the HfRh4Y3 (110) surface (P4/mmm) (outermost layer HfRh4Y3, subsurface HfRh4Y3) was studied in r2SCAN meta-GGA, where its surface energy per unit area equals 1.38 J/m2.